Calculated properties

Be$_{Ga}$-Ca$_{Ga}$ in beta-Ga$_{2}$O$_{3}$ (C2/m) (q = -1, S = 1/2, 4-fold and 6-fold coordinated Ga sites with mean O–Ga distances of 1.84 and 2.00 Å, approximate C1 symmetry) was studied in DD-PBE0 on HSE06 geometries, where its net spin on all the Be atoms equals -0.01 electrons, its net spin on all the Ca atoms equals 0.00 electrons, its net spin on all the Ga atoms equals -0.01 electrons and its net spin on all the O atoms equals 1.02 electrons.

Within RPBE//rev-vdW-DF2, the CO* → C* + O* step on the Ni/Si-terminated NiSi(111) surface at a CO precoverage of 8.6 per nm² (A = 1.16 nm²) (remark: the barrier may be far too high, as the path may not begin at the reactant's lowest pose; the surface itself rearranges; the layer rearranges into a higher form than its reference, and a lower one may exist) is found to have an energy of the transition state relative to the gas-phase reactant of 1.61 eV and an energy of the transition state less that on the clean surface, both relative to the gas of 0.90 eV.

Interstitial Cd in TiTaN2 (I41/amd) (an ordered alloy) was studied in optB86b-vdW on r²SCAN geometries (remark: not checked against measurements; it pushes an atom of Ta off its site), where its solution energy (against bulk Cd) equals 12.14 eV.

Within DD-r²SCAN, Mg$_{Si}$-Si$_{N}$ in beta-Si$_{3}$N$_{4}$ (P6$_{3}$/m) (N sublattice position coordinated by 3 Si atoms, mean separation 1.74 Å, total spin magnetization 1 μB (charge state -2), 0 μB (charge state -3)) (remark: the pair isn't bound at some charges; such values missed their lab check) is found to have an emission width at 0 K (electron capture at charge -2) of 0.53 eV and an emission width at 0 K (hole capture at charge -3) of 0.58 eV.

Within BEEF-vdW on rev-vdW-DF2 geometries, an ordered monolayer of the phosphonic acid C12H11O3P (R-PO(OH)2 → RPO3H* + ½ H2, R = biphenyl-4-yl) on bare (111)-oriented aluminum surface (grafting density 4.84 molecules/nm², 2 per simulation cell) (remark: not checked against measurements) is found to have a work function of the uncoated surface of 4.29 eV.

Within harmonic transition-state theory on rev-vdW-DF2, the decomposition of CH$_{3}$NC* into CH$_{2}$NC* and H* over Si/Ti-terminated TiSi$_{2}$(131) in the C54 phase (lattice constants ordered a < b < c) (remark: this method missed its lab check on barriers) is found to have a log10 of the forward rate constant in s⁻¹ (200 °C) of 4.7, a log10 of the forward rate constant in s⁻¹ (300 °C) of 6.0, a log10 of the forward rate constant in s⁻¹ (400 °C) of 6.9 and a log10 of the backward rate constant in s⁻¹ (300 °C, per site at unit coverages) of 9.7.

an As vacancy near the pseudomorphic In$_{0.5}$Ga$_{0.5}$P/GaAs(001) interface (4.9 Å into the GaAs from interface 1, at a site bonded to 4 Ga, Fermi level at the VBM of GaAs, against grey As) was studied in HSE06 hybrid DFT (remark: one site in one model; not checked against measurements), where its formation energy (charge +3) equals 3.17 eV, its formation energy (charge +2) equals 3.25 eV, its formation energy (charge +1) equals 3.00 eV, its formation energy (charge 0) equals 3.75 eV and its formation energy (charge -1) equals 4.40 eV.

One NO molecule in amorphous SiO2 of ordinary density, built by bond switching (at one cell's bottleneck, in a ring of 7 Si and 7 O atoms, centred 2.37 Å from the nearest atom of the undisturbed glass, closest contact N to O 2.50 Å, at the transition state) was studied in r²SCAN+rVV10 (remark: the glass is a bond-switching model; the search can miss sites where the gas takes an electron or reacts; one of the path's saddles is unconfirmed, so the barrier may be too low), where its harmonic wavenumber of the guest with the glass held still (highest mode) equals 1960 cm-1, its harmonic wavenumber of the guest with the glass held still (2nd highest mode) equals 240 cm-1, its harmonic wavenumber of the guest with the glass held still (3rd highest mode) equals 230 cm-1, its harmonic wavenumber of the guest with the glass held still (4th highest mode) equals 190 cm-1 and its harmonic wavenumber of the guest with the glass held still (5th highest mode) equals 160 cm-1.

Within PBEsol with a finer k-mesh on r²SCAN+rVV10 geometries, a short-circuited metal-insulator-metal stack (metal: Pt(111), insulator: wurtzite AlN(0001)) (8 cation planes thick, fcc Pt strained to fit the film, abrupt single-domain model, with 1/3 N added for each outermost cation at its top interface, polarized away from the top interface) (remark: not checked against measurements; an electrode reconstructed; an electrode reconstructed in the reference capacitor; includes any change in the interface's reconstruction) is found to have an energy change from the stoichiometric interface (relative to N2 at 0 K, uncorrected) of 0.90 eV per N added.

Within ωB97M-V//ωB97X-D3(BJ), the gas-phase dissociation CoF(iPr-amd)⁻ → CoF⁻ + iPr-amd (iPr-amd: N,N'-diisopropylacetamidinato) (remark: not checked against measurements) is found to have a dissociation energy at 0 K of 3.36 eV.

Within HSE06 on r²SCAN geometries, an O atom (bonded to 1 In and 3 Zn; 2.68 Å from the defect) at an O vacancy holding two H (charge 0; as two H on metals; the missing O was bonded to 1 In, 1 Ga and 2 Zn; nearest metals Ga at 1.8 Å, Zn at 2.1 Å, In at 2.4 Å, Zn at 2.6 Å and Ga at 3.3 Å) in a-In–Ga–Zn–O with cation ratio In:Ga:Zn = 1:1:4 (remark: such values missed their lab check; a learned potential made the glass) is found to have a quadrupole coupling C_Q of ¹⁷O of -1.61 MHz.

Within r2SCAN meta-GGA, lutetium-doped ZrO$_{2}$ in the polar Pca2_1 phase, Lu on 6.25% of cation sites with compensating V_O on 1.56% of O sites (uniform switching with polar-spacer interchange, (111) film, ε$_{biax}$ = +2%, one quasirandom Zr$_{30}$Lu$_{2}$O$_{63}$ cell) (remark: not checked against measurements) is found to have a switching barrier of 15.5 meV per formula unit, an energy of the reversed state relative to the start, with the dopants left in place of 5.8 meV per formula unit and a spontaneous polarization (half the charge switched along c) of 39.2 μC/cm².

A neutral Pb atom on Ge's site in H-terminated Ge(001)-(2×1) (surface supercell of 1.28 nm²) was studied in rev-vdW-DF2//r²SCAN+rVV10 (remark: r2SCAN+rVV10 missed its lab check), where its segregation energy from the ninth atomic layer to the top atomic layer (negative if favourable) equals -0.07 eV, its segregation energy from the ninth atomic layer to the second atomic layer (negative if favourable) equals -0.17 eV, its segregation energy from the ninth atomic layer to the third atomic layer (between the dimer rows) (negative if favourable) equals -0.24 eV, its segregation energy from the ninth atomic layer to the third atomic layer (under a dimer row) (negative if favourable) equals 0.08 eV, its segregation energy from the ninth atomic layer to the fourth atomic layer (between the dimer rows) (negative if favourable) equals -0.16 eV and its segregation energy from the ninth atomic layer to the fourth atomic layer (under a dimer row) (negative if favourable) equals 0.14 eV.

a Si dangling bond (backed by two Si and one O) with Al in place of the Si near the interface of HfO2/SiO2 on Si(001) (0.5 Å into the Si from interface 4, the lower (001) face of Si against SiO2) was studied in HSE06 hybrid DFT (remark: one site in one model; a hybrid's energy for a metal is a doubtful reference; not checked against measurements), where its passivation reaction energy (negative if exothermic) exchanging atoms with fcc Al and Si (Fermi level at mid-gap of Si) equals -0.70 eV.

Within PBEsol on HSE06 geometries, Al$_{Si}$-Al$_{Si}$ in sinoite (Si$_{2}$N$_{2}$O) (charge 0, spin 1, about C1 symmetry, nucleus: Si with 1 O at 1.61 Å and 3 N at 1.67 to 1.77 Å, 3.38 Å from the atom with the most spin) (remark: the isotropic part lacks core polarization) is found to have an isotropic ²⁹Si hyperfine coupling a of 9.62 MHz and an axial ²⁹Si hyperfine coupling b (A∥ = a + 2b) of 0.14 MHz.

Within PBEsol ΔSCF on r²SCAN+rVV10 geometries, a C atom (in C6O5W; bonded to O and W, and to N of the surface) of reacted W(CO)6 (split into C6O5W (on Ga and N) and O (on Ga)) on bare GaN(10-10) (coverage 1.01 per nm²) (remark: its lab check passed, but had no case like this; other products may be lower; less sure, as electrons probably drifted into a level that the hole pulls down) is found to have a core-level C 1s binding energy (from the vacuum level of the adsorbate-free surface, calibrated to one measured line) of 291.59 eV.

Within RPBE on r²SCAN geometries, zinc impurity atoms dissolved in trigonal V$_{2}$N (P$\bar{3}$1m) (rich limits from the elemental reference phases or the onset of spontaneous vacancy formation, neglecting secondary compound phases) (remark: the same calculation in r2SCAN missed its lab check; this route is in doubt) is found to have an equilibrium activation energy of diffusion by V vacancies, from its most stable site (V-rich) of 4.85 eV and an equilibrium activation energy of diffusion by V vacancies, from its most stable site (N-rich) of 3.57 eV.

the decomposition of SiCl$_{3}$OH* to SiCl$_{2}$OH* + Cl* over silicon-terminated Mo$_{3}$Si(110) with preadsorbed oxygen (11.8 atoms/nm²) (A = 1.35 nm²) was studied in optB88-vdW//rev-vdW-DF2 (remark: not checked against measurements; the surface itself rearranges; it may split as it lands; the layer rearranges into a lower form than its reference; the layer has a lower arrangement that the search missed), where its reaction energy (each species adsorbed separately) equals 0.06 eV.

Within r2SCAN meta-GGA, an O atom (bonded to 2 In and 1 Ga; 2.21 Å from the defect) at an O vacancy (charge +2; the missing O was bonded to 1 In and 2 Ga; nearest metals Ga at 2.3 Å, Ga at 2.4 Å, In at 2.6 Å, Zn at 2.8 Å and Ga at 3.1 Å) in amorphous In-Ga-Zn oxide (In:Ga:Zn = 2:3:1) (remark: such values missed their lab check; a learned potential made the glass; includes a lasting rearrangement of the glass) is found to have a quadrupole coupling C_Q of ¹⁷O of 4.52 MHz and a field-gradient asymmetry η of 0.77.

a (111) superlattice of perovskite BaTiO3 and BaSnO3 (1 and 1 cation planes in turn, stress-free, space group Fm-3m, pseudocubic axes a ≤ b ≤ c) was studied in DFT (PBEsol) (remark: the same calculation in PBEsol on the r2SCAN+rVV10 structure missed its lab check), where its optical permittivity along a equals 5.35, its optical permittivity along b equals 5.35 and its optical permittivity along c equals 5.35.

The 78 O atoms in amorphous Ga-Zn oxide (Ga:Zn = 1:5) (defect-free, quenched sample 6) was studied in HSE06 on r²SCAN geometries (remark: such values missed their lab check; a learned potential made the glass), where its mean size of the quadrupole coupling C_Q of ¹⁷O (over all) equals 2.96 MHz, its mean size of the quadrupole coupling C_Q of ¹⁷O (over the 17 bonded to 3 metals) equals 4.41 MHz and its mean size of the quadrupole coupling C_Q of ¹⁷O (over the 59 bonded to 4 metals) equals 2.53 MHz.

Within RPBE//r²SCAN+rVV10, the etch step Br2(g) → Br (held as an anion, near the surface but with no covalent bond to it) + Br (on a further Si and its neighbour Si), with the surface's Si-Si parted (the first reaction of Br2 near the Si-Si dimer bond of (*Si)2(*SiH)SiBr) on Si(100)-(2×1):H with one H per dimer atom (in-plane cell area of 1.18 nm²) (remark: r2SCAN+rVV10 missed its lab check on barriers; another bond may react more easily) is found to have an activation barrier (from the adsorbed state) of 0.53 eV, a transition-state energy (relative to the separated reactants) of 0.63 eV, a reverse barrier of -0.13 eV and an overall barrier (largest rise from any state to a later one) of 0.76 eV.

Within PBEsol + defect scattering theory, P on Si's site near Si on Rh's site in RhSi (Pnma) (remark: not checked against measurements; only the initial slope, as a whole at.% may add far less) is found to have a residual resistivity in the dilute limit (averaged over directions) of 224 μΩ cm per at.%.

interstitial O near the SiO$_{2}$/Si$_{0.5}$Ge$_{0.5}$(001) interface, with the Si$_{0.5}$Ge$_{0.5}$ strained to Si (in Si$_{0.5}$Ge$_{0.5}$, 0.1 Å from interface 1, bonds to 2 Si in charge state 0, to 2 Si in charge state -2) was studied in HSE06 hybrid DFT (remark: one site in one model; its rebonding leaves an atom further out short of a bond; this method missed its lab check), where its isotropic Si-29 hyperfine coupling of the atom with the most spin (charge state -1) equals -300.8 MHz.